DFT results

ordered Mg₀.₅Zn₀.₅Rh₂Ga [P4/mmm], P4/mmm-ordered, unlike-pair fraction 33%; PET-OMat-S (machine-learned potential); mean atomic volume: 14 Å³ per atom